With r2SCAN+rVV10, we obtain for a 2D In$_2$S$_3$ monolayer of the α-In$_2$Se$_3$ structure type (at -1% biaxial strain, in a form with sixfold metals and the middle anion centred (AbCaB), on the polar form's lattice) (remark: not checked against measurements) a total energy minus that of the polar structure of -23.84 meV per 5-atom cell.
Calculations on an α-In2Se3-type monolayer of Ga2Se3 (at +4% biaxial strain, in a form that is polar, but stacked as AbBaC, on the polar form's lattice) with LDA (remark: not checked against measurements) yield a total energy minus that of the polar structure of 4.57 meV per 5-atom cell.
Calculations on an α-In2Se3-type monolayer of In2Se3 (in a form with sixfold metals and the middle anion centred (AbCaB), on its own relaxed lattice) with r2SCAN+rVV10 (remark: not checked against measurements) yield a total energy minus that of the polar structure of 50.85 meV per 5-atom cell.